Calculated properties

Formula & Symmetry & Case & Theory & Remark & Result & expt. \\
\hline
SrPd$_{2}$As$_{2}$ & I4/mmm, tetragonal & (100)-oriented surface, 6.7 Å film & PBE+rVV10L & doubtful: it includes the strain energy of another functional's geometry & surface energy 0.96 J/m² & - \\
δ-WN & P$\bar{6}$m2, hexagonal & Mo replacing W, 1 in 18 & LDA & doubtful: it includes the strain energy of another functional's geometry & substitution energy -0.61 eV & - \\
In$_{5}$Al$_{3}$P$_{3}$Sb$_{5}$ & Pm, monoclinic & - & r²SCAN & - & mean distance from Al to its 4 nearest neighbours 2.592 Å & - \\
SnSi$_{2}$GeO$_{8}$ & C2, monoclinic & - & LDA & doubtful: it includes the strain energy of another functional's geometry & energy of mixing from SiGeO4 and SnSiO4 in the C2221 structure -0.038 meV/atom & - \\
Cd$_{3}$Br$_{2}$Cl$_{4}$ & P$\bar{1}$, triclinic & - & PBEsol+D3(BJ) & doubtful: it includes the strain energy of another functional's geometry & energy of mixing from CdCl2 and CdBr2 in the R-3m structure 2.318 meV/atom & - \\
CsIO$_{3}$ & R3m, rhombohedral & P replacing O, 1 in 27 & HSE06 & - & calculated gap between filled and empty levels 1.689 eV; net spin moment of the cell 1 μB; largest spin moment on one atom 0.373 μB & - \\
ordered Mo$_{0.875}$W$_{0.125}$ & Im$\bar{3}$m, cubic & neutral Mo on the W site, 32-atom cell, Mo-rich & GGA-PBEsol & - & formation energy 0.00 eV & - \\
ordered RuGe$_{0.5}$Si$_{0.5}$ & P2$_{1}$, monoclinic & (100)-oriented surface, 4.8 Å film & GGA-PBE & - & work function 4.39 eV & - \\
Sb$_{2}$S$_{3}$ & R$\bar{3}$m, rhombohedral & sheet, 3 layers & PBE+D3(BJ) & - & electron affinity 5.12 eV & - \\
GaInO$_{3}$ & R$\bar{3}$, rhombohedral & - & GGA-PBEsol & - & calculated band gap 1.69 eV & GaInO3 (β-Ga2O3 type, C2/m): band gap = 3.3 eV (approximate) \\
ordered Ga$_{0.5}$Al$_{0.5}$ & R$\bar{3}$m, rhombohedral & (10$\bar{1}$0)-oriented surface, 5.0 Å film & GGA-PBEsol & - & surface energy 0.69 J/m² & - \\
PtPdSi$_{2}$ & Pmn2$_{1}$, orthorhombic & (100)-oriented surface, 5.3 Å film & AM05 & - & work function 4.66 eV & - \\
LuTaO$_{4}$ & P2/c, monoclinic & (001)-oriented surface, 10.5 Å film & HSE06@PBE & - & calculated smallest direct gap 5.351 eV & - \\
Sc7InN8 & C2/m & Hf substituting for Sc (site 4 of 4), 1 in 21 & PET-MAD-S 1.6 (machine-learned potential) & - & substitution energy -0.22 eV & - \\
Mg$_{2}$Hg$_{3}$STe$_{4}$ & Cm, monoclinic & neutral S on the Te site (site 2 of 4), 30-atom cell, from the pure elements & LDA & - & formation energy -0.59 eV & - \\
beta-LuBO$_{3}$ & - & Zn replacing B, 25% Zn & GGA-PBEsol & - & lattice constant a 5.022 Å; lattice constant c 16.03 Å; mean distance from the doped site to its 3 nearest neighbours 1.831 Å; change in volume per atom 3.873 % & - \\
NbMoB$_{4}$ & P6/mmm, hexagonal & - & GGA-PBEsol & - & lattice constant a 3.076 Å; lattice constant c 6.473 Å & - \\
TiSiC$_{2}$ & P3m1, trigonal & (11$\bar{2}$0)-oriented surface, 8.1 Å film & GGA-PBEsol & - & mean distance to the nearest neighbour 1.877 Å; distance between the film's outermost nuclei 6.798 Å; shortest distance between two atoms 1.792 Å & - \\
C40 NbSi2 & P6422 & (0001) surface, 4.4 Å film & GGA-PBE & - & work function 4.35 eV & NbSi2 (P6222): work function = 4.2 eV \\
Ge$_{2}$SiC & Pmm2, orthorhombic & P replacing C, 12.5% P & r²SCAN & doubtful: the cells may differ in a second way, such as a distortion that only some of them made, so their differences needn't come from the stated change & density of states within about 0.4 eV of the Fermi level 0.115 states/eV per atom & - \\
GaAl2As2P & Cm & (010) surface, 8.0 Å film & HSE06@PBE & - & ionization energy 5.78 eV & - \\
ZrSn$_{3}$AsTe$_{7}$ & Cm, monoclinic & close pair & GGA-PBE & doubtful: the cells may differ in a second way, such as a distortion that only some of them made, so their differences needn't come from the stated change & density of states within about 0.4 eV of the Fermi level 0.252 states/eV per atom & - \\
AlGa$_{2}$As$_{3}$ & P3m1, trigonal & (11$\bar{2}$0)-oriented surface, 6.0 Å film & GGA-PBEsol & - & electron affinity 4.96 eV & - \\
ordered In$_{0.5}$Al$_{0.5}$N & I$\bar{4}$2d, tetragonal & Pb replacing In, under +1.2% of biaxial strain in the (001) plane (on the ordered crystal's own axes), 1 in 8 & revTPSS & doubtful & net spin moment of the cell 0.111 μB; largest spin moment on one atom 0.015 μB & - \\
GaAl2As3 & I-4m2 & (100) surface, 10.0 Å film & LDA & - & electron affinity 4.51 eV & - \\
KLaRuO$_{4}$ & I4mm, tetragonal & N replacing O (next to 1 Ru), under +3% of biaxial strain in the (001) plane, 12.5% N & GGA-PBE & - & density of states within about 0.4 eV of the Fermi level 0.782 states/eV per atom & - \\
W7Mo & P-4m2 & - & LAK & - & density of states within about 0.4 eV of the Fermi level 0.360 states/eV per atom & - \\
Pt$_{3}$S$_{2}$Se$_{4}$ & C2/m, monoclinic & (010)-oriented surface, 7.4 Å film & GGA-PBE & doubtful & work function 5.01 eV & - \\
rock-salt ZrN & - & (001)-oriented surface, 6.8 Å film & LDA & - & work function 2.60 eV & ZrN (Fm-3m): work function = 3.9 eV \\
SrTiO$_{3}$ & P4mm, tetragonal & neutral Li interstitial, 40-atom cell, from the pure elements & r²SCAN & doubtful: it includes the strain energy of another functional's geometry & formation energy 0.68 eV & - \\
Ga$_{2}$Al$_{2}$As$_{3}$P & Fmm2, orthorhombic & - & GGA-PBEsol & - & density 4.210 g/cm³; mean distance to the nearest neighbour 2.404 Å; lattice constant a 7.945 Å; lattice constant b 7.947 Å; lattice constant c 11.22 Å; mean distance from P to its 4 nearest neighbours 2.376 Å & - \\
theta-TaN & P-6m2 & (11-20) surface, 5.9 Å film & GGA-PBE & - & density of states within about 0.2 eV of the Fermi level 0.595 states/eV per atom & - \\